We ran HSE06 on gallium-site cobalt (CoGa) in wurtzite gallium nitride in No. 186 (charge +1, spin 5/2, about C3v symmetry, nucleus: N with 1 Co at 1.91 Å and 3 Ga at 1.98 to 1.99 Å, 1.91 Å from the atom with the most spin, mean of 3 alike) and found that its smallest-magnitude principal value of the ¹⁴N hyperfine tensor is 4.94 MHz, its ¹⁴N HFC principal value Aii (second largest in magnitude) is 5.17 MHz, its largest-magnitude principal value of the ¹⁴N hyperfine tensor is 11.1 MHz and its core-polarization correction to the ¹⁴N Fermi-contact hyperfine coupling is -3.76 MHz. We ran rev-vdW-DF2 on a 4-atom Ti cluster on the bare m-HfO2(-111) surface (not reacted with the substrate) (remark: the same calculation in r2SCAN+rVV10 missed its lab check) and found that its energy change on going from the flat-lying to the heaped or upright form is 0.42 eV. When an O vacancy near the interface of orthorhombic HfO2(100) on amorphous SiO2 (5.7 Å into the orthorhombic HfO2 from interface 2, at a site bonded to 3 Hf) is calculated with HISS (remark: one site in one model; a nearby site is lower; a lower state of another sort isn't counted; the same calculation in HSE06 missed its lab check), the (+2/+1) charge transition level above the VBM of orthorhombic HfO2 is 4.29 eV. We ran HSE06 on silicon-site chromium (CrSi) in zinc-blende Si0.5Ge0.5 (an ordered alloy, charge -1, spin 3/2, about C3v symmetry, nucleus: Ge with 4 Si at 2.40 to 2.41 Å, 6.06 Å from the atom with the most spin, mean of 6 alike) (remark: may be spin-contaminated; the isotropic part lacks core polarization) and found that its isotropic ⁷³Ge hyperfine constant is 1.76 MHz and its ⁷³Ge axial hyperfine parameter b (defined by A∥ = a + 2b) is 0.31 MHz. We ran r²SCAN+rVV10 on the reaction As-Se + HF → As-F + H-Se of one molecule with one As-Se bond in non-crystalline As2Se3 (one typical bond, r = 2.4 Å, θ(As–Se–As) = 106°, nearest neighbors of attacked As: 3 Se, of leaving Se: 2 As) (remark: barely checked against measurements; a learned potential made the glass; probably about 0.2 eV too low, to judge by coupled cluster on molecules; the highest of 2 saddles; a higher saddle may lie on the way) and found that its E(TS) − E(free molecule) − E(empty glass) is 0.94 eV and its activation energy relative to the molecule's lowest-energy state next to the bond is 1.28 eV. When outward diffusion of P at the Al-terminated γ-TiAl(110) surface (indices of the four-atom cell, 1.5 P atoms/nm², from its most stable site up to 2.15 Å deep to that on the surface) is calculated with rev-vdW-DF2 (remark: not checked against measurements; the saddle leads to a state with a displaced host atom; not the effective barrier, as the route passes a lower minimum that would trap the atom), the energy of the saddle point relative to the starting site, without zero-point energy is 0.34 eV. We ran HSE06+rVV10 on r²SCAN+rVV10 geometries on one V atom on free-standing monolayer 1H-MoTe2 with O in place of one Te of the upper face (remark: not checked against measurements) and found that its penetration barrier through the sheet from the most stable site is 2.68 eV. When the reaction Ir(cyclo[CCH2CH2CHCHCH2CH2CH])(MeCp)* → Ir(MeCp)* + cyclo[CCH2CH2CHCHCH2CH2CH]* on Ir(111) precovered with 3.7 N per nm² (simulation cell of 1.61 nm² in the surface plane) is calculated with RPBE//rev-vdW-DF2 (remark: DFT didn't follow the whole path; the clean surface's cell may differ in width; the clean surface's value is doubtful), the transition-state energy relative to that on the clean surface, both referenced to the gas phase is 1.09 eV. When an O atom (neighbours Ga at 1.96 Å (which has 4 O), In at 2.19 Å (5 O), In at 2.21 Å (5 O), In at 2.25 Å (5 O); 2.71 Å from the defect) at an O vacancy (charge +2; the missing O was bonded to 2 In, 1 Ga and 1 Zn; nearest metals Ga at 2.1 Å, In at 2.2 Å, In at 2.7 Å, Zn at 2.9 Å and Ga at 3.1 Å) in a-InGaZnO4 (low density, 4.75 g/cc) is calculated with LAK with a full core hole on r²SCAN geometries (remark: such values missed their lab check; a learned potential made the glass; includes a lasting rearrangement of the glass), the change in oxygen K-edge X-ray absorption onset energy from that of the same atom without the defect is 0.12 eV and the change in oxygen K-edge X-ray absorption centroid energy from that of the same atom without the defect is 0.01 eV. When the reaction Se-Se + CH3OH → Se-OCH3 + H-Se of one molecule with one Se-Se bond in non-crystalline GeSe2 (at one 2.31 Å bond picked for a low product, with the attacked Se bonded to 1 Se and 1 Ge, and the leaving Se to 1 Se and 1 Ge at an angle of 108° to the bond, with the molecule beside it, before it reacts) is calculated with r²SCAN+rVV10 (remark: a learned potential made the glass), the net Bader charge of the selenium atom under attack is -0.14 e, the QTAIM charge of the leaving Se atom is -0.18 e, the Bader charge on the O atom of the molecule is -1.17 e and the net Bader charge on the transferring H is 0.59 e. We ran PBEsol ΔSCF on HSE06 geometries on a Si atom (bonded to 2 Si at 2.35 to 2.37 Å and 1 Ge at 2.42 Å; 0.0 Å from the defect's centre; 0.6 Å into the Si0.75Ge0.25 from the interface) at a Si dangling bond (backed by two Si and one Ge) (charge -1; 0.6 Å into the Si0.75Ge0.25 from the interface) in a stack of nitrided SiO2 on Si0.75Ge0.25(110) strained to Si (remark: atoms' shifts narrowly missed their lab check; one small model of the interface; the frozen core made Si's shifts 12% too large in test molecules) and found that its Si 2p core-level shift (CLS) referenced to the same atom in the defect-free cell is -1.24 eV, its contribution of initial-state effects to the silicon 2p XPS shift compared with the same atom without the defect is -1.00 eV and its final-state (screening) contribution to the Si 2p binding energy shift relative to the same atom in the defect-free structure is -0.24 eV. We ran r²SCAN molecular dynamics on the O recoil in disilicon dinitride oxide (sinoite-type, c < b < a setting, 2-coordinated by Si, 200-atom cell, T = 0 K, PKA aimed ~3° off a bond axis, towards the bonded neighbour, 3° from the closest bond direction, 84° from c, passing 0.1 Å from the Si atom 1.6 Å ahead, one run, E_PKA = 51.4 eV) (remark: the pseudopotentials are a few % off in the closest collision) and found that its kinetic energy of the primary knock-on atom at 27.65 fs is 4.48 eV, its kinetic energy of the primary knock-on atom at 42.01 fs is 2.14 eV, its kinetic energy of the primary knock-on atom at 63.47 fs is 1.40 eV, its kinetic energy of the primary knock-on atom at 92.6 fs is 0.30 eV, its kinetic energy of the primary knock-on atom at 140.19 fs is 0.08 eV and its kinetic energy of the primary knock-on atom at 210.32 fs is 0.06 eV. When Ga on Si's site in TaSi2 in P6222 (rich limits set by the pure elements or spontaneous vacancies, ignoring other compounds) is calculated with PBEsol on r²SCAN geometries (remark: not checked against measurements), the solution energy of Ga under Ta-rich conditions, relative to bulk Ga is -0.42 eV and the solution energy of Ga under Si-rich conditions, relative to bulk Ga is 0.45 eV. When Al on Zr's site next to La on Zr's site in HfZrO4 in Pc (polar orthorhombic phase, Hf and Zr in alternate (001) planes, charge -1, spin 1/2, about C1 symmetry, nucleus: O with 1 O at 2.09 Å, 2 Hf at 2.14 to 2.21 Å and 1 Zr at 2.15 Å, with the most spin) is calculated with r²SCAN on HSE06 geometries (remark: this charge is never the stable one), the electric quadrupole interaction constant eQV_zz/h of O-17 is -7.59 MHz and the ∫(ρ↑ − ρ↓) dV over the atom's Voronoi cell is 0.483 electrons. When the etch reaction InF3(s) + Htfac(g) → InF2(tfac)(g) + HF(g) (tfac = trifluoroacetylacetonate) of periodic bulk crystal of InF3 in R-3c is calculated with RPBE//r²SCAN+rVV10 (remark: only r2SCAN+rVV10 has a lab check's verdict), the overall ΔE per removed atom is 1.43 eV. We ran HSE06 on aluminum-site cobalt (CoAl) in alpha-alumina in No. 167 (total magnetic moment 1 μB for q = +1 and 0 μB for q = 0) and found that its mass-weighted atomic displacement between the relaxed +1 and 0 charge states is 0.79 amu^½ Å and its maximum displacement of any atom between the q = +1 and q = 0 geometries is 0.06 angstrom.